Simulation summary

cubic Y2O3 (space group No. 206), zirconium–calcium defect pair (Zr_Y–Ca_Y), charge -1, spin 1/2, on the Y site with 6 O at a mean 2.28 Å and the Y site with 6 O at a mean 2.28 Å, about C1 symmetry, nucleus: Y with 6 O at 2.27 to 2.33 Å, 3.82 Å from the atom with the most spin
functional: r²SCAN on HSE06 geometries
remark: hardly checked against measurements for such a metal; the orbital term is left out, and may be large; the isotropic part lacks core polarization
isotropic part of the ⁸⁹Y hyperfine tensor: -16.1 MHz
Y-89 axial HFCC b (A∥ = a_iso + 2b): -1.13 MHz